DFT results

GeBrI (P3m1, No. 156), nanosheet, 2 layers
functional: LDA
remark: doubtful
electron affinity (EA): 3.8 eV

AgSbBr₄ (P2/m, No. 10)
functional: SCAN
conduction-band effective mass: 0.64 m0

(010) ordered PtIn₁.₅Al₀.₅ surface (Cmmm, No. 65), 12.5 Å film
functional: LDA
remark: doubtful: it includes the strain energy of another functional's geometry
surface energy per unit area: 1.5 J/m^2

(11-20) ordered Sn₀.₅Ge₀.₅Se₀.₅Te₀.₅ surface (R3m, No. 160), 6.3 Å film
functional: PBEsol
theoretical band-gap energy: 0.3 eV

(10-10) Al₆C₃SeS₂ surface (P31m, No. 157), 5.2 Å film
functional: PBE
ionisation energy: 4.3 eV

(11-20) YScAlN₃ surface (P3m1, No. 156), 6.4 Å film
functional: PBE
ionisation energy: 3.1 eV

Al₂GaSe₂S, nanosheet
functional: LDA
formation energy from the elements: -0.7 eV per atom

(11-20) Al₂GaP₂As surface (P3m1, No. 156), 3.9 Å film
functional: r2SCAN
remark: doubtful: it includes the strain energy of another functional's geometry
surface energy per unit area: 0.7 J/m^2

K₄PtNiH₄ (P4/mmm, No. 123), neutral vacant K site (Va_K) (5-fold site), 30-atom cell
functional: PBEsol
average outward relaxation of the first-neighbor shell around the defect: 0.140 Å
greatest distance moved by any host atom: 0.910 Å

(100) HfGeO₄ surface (Cmmm, No. 65), 9.8 Å film
functional: HSE06@PBE
electron affinity (EA): 6.5 eV

BaAgO₂ (Cmcm, No. 63)
functional: PBE
a-axis length: 3.906 Å
b-axis lattice constant: 17.46 Å
c-axis length: 4.372 Å
density: 6.175 g/cc
avg. NN distance rNN: 2.224 Å
minimum atomic pair distance r_min: 2.096 Å

Y₃In₂Al₃N₈ (Cm, No. 8)
functional: PBEsol
theoretical band-gap energy: 1.2 eV